First-principles data

Task: estimate the AM05 result for La$_2$IrAg (P2$_1$/m).
Answer: density of states N(E) averaged over approximately E$_F$ ± 0.4 eV 0.727 states/eV per atom

Task: estimate the DFT-LDA result for ordered GeTe$_{0.5}$Se$_{1.5}$ (P-3m1).
Answer: density of states N(E) averaged over approximately E$_F$ ± 0.4 eV 0.501 states/eV per atom and maximum zone-centre vibrational frequency of the computational cell 213.6 cm-1

Q: What does r2SCAN meta-GGA give for TaSn$_3$S$_4$Se$_4$ (P3m1)?
A: The density of states N(E) averaged over approximately E$_F$ ± 0.4 eV is 0.240 states/eV per atom.

Task: estimate the DFT (PBEsol) result for AgAl$_5$ (C2/m).
Answer: density of states N(E) averaged over approximately E$_F$ ± 0.4 eV 0.383 states/eV per atom

Q: What does DFT-LDA give for Y4Fe4BC3 (I4mm)?
A: The density of states N(E) averaged over approximately E$_F$ ± 0.4 eV is 0.893 states/eV per atom.

Q: What does optPBE-vdW give for Ta$_3$TiV$_2$C$_6$ (P3m1)?
A: The density of states N(E) averaged over approximately E$_F$ ± 0.4 eV is 0.427 states/eV per atom.

Q: What does r2SCAN meta-GGA give for La$_6$SbAs$_2$Te$_3$ (C2/m)?
A: The density of states N(E) averaged over approximately E$_F$ ± 0.4 eV is 0.446 states/eV per atom, the maximum zone-centre vibrational frequency of the computational cell is 162.3 cm-1 and the La$_2$AsTe–La$_2$SbTe mixing energy (P4/mmm endmembers as reference) is -0.821 meV per atom.

Task: estimate the rev-vdW-DF2 result for HfZrTiN$_3$ (C2).
Answer: density of states N(E) averaged over approximately E$_F$ ± 0.4 eV 0.400 states/eV per atom